| Formula | Space group | System | Theory | Remark | Result |
|---|---|---|---|---|---|
| hydroxylated β-Ga₂O₃(010) surface (initially 5.8 terminal OH nm⁻² and 5.8 bridging OH nm⁻²) at an adsorbed HCl coverage of 4.4 nm⁻² | - | removal of one surface atom as GaCl3(g), 1.37 nm² cell | rev-vdW-DF2//r2SCAN+rVV10 | not checked against measurements; an upper bound | ΔE_removal at the most favorable site found, with any ligands drawn from the surface 2.81 eV |
| the gas-phase dissociative ionization e⁻ + Mo(PF3) → Mo + PF3⁺ + 2 e⁻ | - | - | ωB97M-V//ωB97X-D3(BJ) | not checked against measurements; a ground state's spin is unsure | thermochemical threshold at 0 K 11.44 eV |
| e + ZrO(OH)₂ → O + Zr(OH)₂+ + 2e (dissociative ionization, gas phase) | - | - | CCSD(T)//ωB97X-D3(BJ) | not checked against measurements | thermochemical threshold at 0 K 13.75 eV |
| a 2-atom Ir cluster on bare TaC(100) | - | unreacted with the surface | DFT (PBEsol) | the same calculation in r2SCAN+rVV10 missed its lab check | energy of the heaped or upright form less the flat-lying form 3.13 eV |
| reaction Rh(MeCp)(chd)* → Rh(chd)* + (MeCp)* on Rh(211) | - | chd: 1,3-cyclohexadiene | rev-vdW-DF2 | this method puts whole depositions too far uphill | reaction energy relative to isolated adsorbed species, without coadsorbate interactions -1.99 eV |
| Ru(0001) surface with a 1/4 ML p(2×2) oxygen adlayer in hcp hollow sites | - | C atom (bonded to 3 H and C) of intact adsorbed butanal, coverage 0.99 per nm² | PBEsol ΔSCF on r2SCAN+rVV10 geometries | its lab check passed, but had no case like this | binding energy Eb of the carbon 1s level with respect to the Fermi energy after calibration to one experimental line 284.51 eV |
| TiO₂:Y (rutile, 2 Y_Ti + 1 V_O in 8 f.u.) | - | lowest arrangement found, (101) film clamped to the lattice of IrO2, space group P1 | r2SCAN+rVV10 | not checked against measurements; the rutile cell is partly reconstructed | proportion of the valence band edge derived from oxygen states 0.93; relative contribution of Ti orbitals to the CB edge 0.89; relative contribution of O orbitals to the CB edge 0.08 |
| amorphous InGaZnO4 (cooled at 270 K/ps) | - | Ga atom (bonded to 4 O; 3.26 Å from the defect) at an O vacancy holding one H (charge +1; as H on metal; the missing O was bonded to 1 In, 1 Ga and 2 Zn; nearest metals Ga at 1.9 Å, Zn at 2.4 Å, Zn at 2.5 Å, In at 2.8 Å and Ga at 3.3 Å) | r2SCAN meta-GGA | not checked against measurements; a learned potential made the glass; without the cell's charged background, about 0.2 eV higher per unit of positive charge; with the core hole its sign may differ | initial-state gallium 1s core-electron binding energy minus its mean value in the film without defects 0.43 eV; change in the atom's initial-state Ga 1s binding energy on introducing the defect -0.08 eV |
| a-Al₂O₃ (7.2 OH/nm²) | - | Cl atom (bonded to Si; Cl-Si 2.08 Å) of intact adsorbed SiMeCl3, coverage 0.90 per nm² | r2SCAN on r2SCAN+rVV10 geometries | one small patch, and a learned potential made the glass; the surface is metastable, as it has a lower form; at best metastable, as a reacted form is lower; a bond of the surface opens | Cl Bader charge (ground state) -0.76 e; final-state partial charge on Cl from Bader analysis, including the charge of the core hole -0.01 e; gain in QTAIM electron population of the adsorbate due to the core hole (exaggerates the charge transfer) 0.09 |
| wurtzite ZnO | P63mc | N on O's site, charge 0, spin 1/2, about Cs symmetry, nucleus: O with 4 Zn at 1.97 to 1.99 Å, 3.21 Å from the atom with the most spin, mean of 4 alike | r2SCAN on HSE06 geometries | its structure isn't quite that of the measured centre; in a test radical the isotropic part was over 25% off the all-electron value | isotropic part of the ¹⁷O hyperfine tensor -3.52 MHz; axial component of the ¹⁷O hyperfine tensor, (A∥ − A_iso)/2 -3.43 MHz |
| amorphous SiO2 with 4.1 OH per nm², carrying the product of O-H* + Mo(C6H6)2 → O-Mo(C6H6)(C6H6·H)* | - | reaction Mo(C6H6)(C6H6·H)* + H2 → MoH(C6H6)* + C6H6·H2, 1.45 nm² cell | rev-vdW-DF2//r2SCAN+rVV10 | not checked against measurements; a lower path may exist; one patch of a glass that a learned potential made; the precursor's own reaction is doubtful; the saddle covers only part of the step; the slab has a lower form | reaction barrier from the adsorbed state 0.97 eV; transition-state energy relative to the separated reactants 0.89 eV |
| tetragonal (P42/nmc) Hf₀.₅Zr₀.₅O₂ co-doped with 3.12 at.% In and 3.12 at.% Ta (cation basis) | - | stress-free, one quasi-random Hf15Zr15InTaO64 cell | r2SCAN+rVV10 | - | average volume per cation 33.34 Å3 |